Simulation summary

We ran r2SCAN on Ti6Ru5Cu4 (#139) and found that its root-mean-square Fermi velocity is 4.10 10⁵ m/s and its ratio of the middle to the lowest plasma frequency is 2.3.